Simulation summary

At the LDA+U level, V substituting for Sn in TiSnS3Se (space group P3m1) (1 in 4) (remark: doubtful: the moment doesn't fit the electron count, so bands are partly filled on this k-mesh) shows a calculated E_LUMO − E_HOMO of 0.000 eV. According to PBE, a Sb atom occupying a Te lattice site (Sb_Te) in Cd2SeTe (space group P-4m2, No. 115) (25% Sb-doped) has a calculated E_LUMO − E_HOMO of 0.000 eV. According to rVV10, FeSbO4 (space group Cmmm) has a calculated E_LUMO − E_HOMO of 0.000 eV. According to PBEsol, Cd substituting for Cu (site 1 of 2) in Cu2InGaSe4 (space group I-4) (1 in 8) has a calculated E_LUMO − E_HOMO of 0.000 eV.